Calculated properties

## gas-phase protolysis Ir(EtCp)(CO)2 + HCl → IrCl(CO)2 + EtCpH, EtCpH: 1-ethylcyclopentadiene
r2SCAN-D4//ωB97X-D3(BJ) results
remark: the same calculation in ωB97M-V missed its lab check on activation energies; a lower saddle may exist
activation enthalpy at 298 K relative to the separated reactants on the singlet surface: 96.3 kJ mol⁻¹

## exchange reaction TaBr5(g) + SiH2I2(g) → TaBr4I(g) + SiH2BrI(g)
PW6B95-D3(BJ)//ωB97X-D3(BJ) results
remark: not checked against measurements
activation enthalpy at 298 K relative to the separated reactants on the singlet surface: 47.4 kJ mol⁻¹

## protonolysis channel of the gas-phase TaI5 + (CH3)3CNH2 reaction leading to Ta((CH3)3CNH)I4 + HI
PBE0-D3(BJ)//ωB97X-D3(BJ) results
remark: the same calculation in ωB97M-V missed its lab check on activation energies
activation enthalpy at 298 K relative to the separated reactants on the singlet surface: 31.3 kJ mol⁻¹

## gas-phase proton-transfer reaction Pt(CH3)I(CO)2 + HI → PtI2(CO)2 + CH4
PBE0-D3(BJ)//ωB97X-D3(BJ) results
remark: the same calculation in ωB97M-V missed its lab check on activation energies
activation enthalpy at 298 K relative to the separated reactants on the singlet surface: 74.7 kJ mol⁻¹

## abstraction ReF6(g) + CH3(g) → ReF5(g) + CH3F(g)
ωB97M-V//ωB97X-D3(BJ) results
remark: this method missed its lab check on activation energies; strong spin-orbit coupling is left out
298 K activation enthalpy for the triplet channel measured from the separated-reactant asymptote: 6.2 kJ mol⁻¹

## gas-phase protonolysis Ir(Me-amd)(CO)2 + HCOOH → Ir(HCOO)(CO)2 + HMe-amd, HMe-amd: N,N'-dimethylacetamidine, Me-amd: N,N'-dimethylacetamidinate
PBE0-D3(BJ)//ωB97X-D3(BJ) results
remark: the same calculation in ωB97M-V missed its lab check on activation energies; the saddle lies below the separated products
activation enthalpy at 298 K relative to the separated reactants on the singlet surface: 17.3 kJ mol⁻¹

## gas-phase reaction MoCp2 + SiF(OH)(OSiH3)2 → MoH(OSiF(OSiH3)2)Cp2, second reactant: a molecular model of a silanol beside a fluoride; surface modeled: silica
PW6B95-D3(BJ)//ωB97X-D3(BJ) results
remark: not checked against measurements
activation enthalpy at 298 K relative to the separated reactants on the singlet surface: 4.2 kJ mol⁻¹

## gas-phase proton-transfer reaction Ta(OH)F4 + H2O → Ta(OH)2F3 + HF
PW6B95-D3(BJ)//ωB97X-D3(BJ) results
remark: the same calculation in ωB97M-V missed its lab check on activation energies; the saddle lies below the separated products
activation enthalpy at 298 K relative to the separated reactants on the singlet surface: 10.6 kJ mol⁻¹